A15 Nb3Au by BEEF-vdW -> DOS within ~0.2 eV of E_F 1.515 states/eV per atom
Cr1 Ir6 Nb1 (No. 123) by LDA+SOC -> DOS within ~0.2 eV of E_F 0.737 states/eV per atom, largest local spin magnetic moment μ_spin 1.440 μ_B, largest magnitude of the atomic orbital moment μ_L 0.021 μ_B
Al6 Cu1 Ir2 Ni1 (No. 38) by mBEEF -> DOS within ~0.2 eV of E_F 0.322 states/eV per atom
Al1 Au1 (No. 11) by r2SCAN+SOC -> DOS within ~0.2 eV of E_F 0.216 states/eV per atom
ordered Ta1.5Nb1.5Pt (No. 25) by DFT-HSE06 -> DOS within ~0.2 eV of E_F 0.832 states/eV per atom, Hill shear modulus 105.1 GPa, Young's modulus (Voigt–Reuss–Hill average) 274.2 GPa, VRH Poisson's ratio 0.305, longitudinal acoustic velocity (polycrystalline average) 5.051 km s⁻¹, v_t (polycrystal) 2.677 km s⁻¹
Se1 Sn1 Te1 (No. 12) by DFT-HSE06 (remark: doubtful: the average over energy may be far from the value at the Fermi level itself, and can even change the other way) -> DOS within ~0.2 eV of E_F 0.290 states/eV per atom
LaLi3Al2 (P6/mmm), +1% uniaxial strain along [11-20] by revTPSS (remark: doubtful: the cells may differ in a second way, such as a distortion that only some of them made, so their differences needn't come from the stated change) -> DOS within ~0.2 eV of E_F 0.693 states/eV per atom
Ag5 Nb1 (No. 123), in the unit cell of ZrAg5 by DFT-PBEsol -> DOS within ~0.2 eV of E_F 0.536 states/eV per atom
Cd2LuPt (Cmcm), on the lattice of Cd2LaPt by r2SCAN+SOC -> DOS within ~0.2 eV of E_F 0.452 states/eV per atom
Cr1 N4 V2 W1 (No. 187), uniaxial [0001] strain of +1.5% by optB88-vdW -> DOS within ~0.2 eV of E_F 0.583 states/eV per atom
K2N2Cl (C2/m) by DFT-PBEsol -> DOS within ~0.2 eV of E_F 0.533 states/eV per atom
Co1 Fe5 Pd4 (No. 65) by DFT-PBEsol (remark: doubtful) -> DOS within ~0.2 eV of E_F 0.751 states/eV per atom, near-E_F spin polarization -63.56 %
FeCo2Sn (P4/mmm), +0.8% biaxial strain in the (001) plane by DFT (LDA) -> DOS within ~0.2 eV of E_F 1.056 states/eV per atom, mean Fermi velocity ⟨v_F⟩ 2.175 10⁵ m/s, near-E_F spin polarization -61.88 %, largest local spin magnetic moment μ_spin 2.832 μ_B
Mo1 Nb1 Te4 (No. 38), uniaxial [100] strain of -0.8% by r2SCAN+rVV10 -> DOS within ~0.2 eV of E_F 0.555 states/eV per atom, E(ε) − E(0) 0.597 meV/atom, σ_uniaxial (tensile > 0) -0.858 GPa
As4 Y3 Zr1 (No. 65) by rev-vdW-DF2 -> DOS within ~0.2 eV of E_F 0.249 states/eV per atom
B2 Cu1 O6 Si1 (No. 148) by AM05+SOC -> DOS within ~0.2 eV of E_F 0.485 states/eV per atom, largest local spin magnetic moment μ_spin 0.650 μ_B, largest magnitude of the atomic orbital moment μ_L 0.091 μ_B
Fe4 Hf1 Pt1 (No. 216), ↑↑↓↓ by DFT-PBEsol -> DOS within ~0.2 eV of E_F 1.708 states/eV per atom, largest local spin magnetic moment μ_spin 1.536 μ_B, energy relative to the FM-initialized state 189.1 meV per Fe atom
AlB2-type ZrB2 (No. 191), uniaxial [0001] strain of +2% by MS-PBEl -> DOS within ~0.2 eV of E_F 0.102 states/eV per atom, E(ε) − E(0) 4.588 meV/atom, σ_uniaxial (tensile > 0) 7.316 GPa
Ag3 Pt1 (No. 221), strained +3.6% in shear between [001] and [110] by optB86b-vdW -> DOS within ~0.2 eV of E_F 0.269 states/eV per atom, mean Fermi velocity ⟨v_F⟩ 8.911 10⁵ m/s, E(ε) − E(0) 3.701 meV/atom, τ 2.148 GPa
As2 Au1 Si4 (No. 12), in the unit cell of AuSi4P2 by optB88-vdW -> DOS within ~0.2 eV of E_F 0.255 states/eV per atom
YNiO2 (P4/mmm), on the lattice of LaNiO2 by DFT-PBEsol -> DOS within ~0.2 eV of E_F 0.333 states/eV per atom, mean Fermi velocity ⟨v_F⟩ 4.711 10⁵ m/s, near-E_F spin polarization -12.50 %, Hill shear modulus 43.57 GPa, Young's modulus (Voigt–Reuss–Hill average) 115.0 GPa, C11 260.4 GPa
Cu1 V1 (No. 123), in the unit cell of VNi by LDA (VWN) -> DOS within ~0.2 eV of E_F 1.100 states/eV per atom, mean Fermi velocity ⟨v_F⟩ 3.928 10⁵ m/s
Hg1 Mn3 S4 (No. 25) by DFT-PBEsol (remark: not the ground state) -> DOS within ~0.2 eV of E_F 0.321 states/eV per atom, near-E_F spin polarization -53.81 %, largest local spin magnetic moment μ_spin 4.282 μ_B
Ag3 Pt4 Sn1 (No. 139), +2.4% biaxial strain parallel to (110) by DFT-r2SCAN (remark: doubtful: the k-mesh, or the interpolation on it, may be too coarse) -> DOS within ~0.2 eV of E_F 0.354 states/eV per atom